| crystal | case | theory | remark | ΔG of the reactant complex vs. separated reactants (25 °C) [kJ/mol] | free-energy difference at 25 °C (first intermediate, an adduct, minus separated reactants) [kJ/mol] | relative Gibbs energy of TS2 (Si-F formation and H transfer, 25 °C, separated reactants = 0) [kJ/mol] | free energy of intermediate 2 (an adduct) with respect to the isolated reactants at 25 °C [kJ/mol] | ΔG(isolated reactants → IM3) at 25 °C (bond broken and new group on the center in IM3) [kJ/mol] | Gibbs free energy change from the separated reactants to the product complex at 25 °C [kJ/mol] |
|---|---|---|---|---|---|---|---|---|---|
| HF₂⁻-induced splitting of SiF₃-Ge(GeH₃)₃ (SiGe model cluster) at its Si–Ge bond under aqueous conditions | microsolvated by 3 extra waters, 1 mol/L etchant, associative route | PBE0-D3(BJ)/SMD//B3LYP-D4 | this method missed its lab check | 33.7 | -3.2 | 19.9 | -1.4 | -6.2 | -96.1 |